Computed values

When monoclinic Co2ClF3 (space group P2/m) is calculated with r2SCAN+U+rVV10, the calculated band gap is 2.76 eV.
When SnSiSe3 (space group Cc) is calculated with HSE06, the calculated band gap is 1.30 eV.
When rhombohedral Y3CuO5 (space group R-3) is calculated with r²SCAN, the calculated band gap is 2.35 eV.
When tetragonal CaRu2O5 (space group P4_2/mnm) is calculated with r²SCAN, the calculated band gap is 0.29 eV.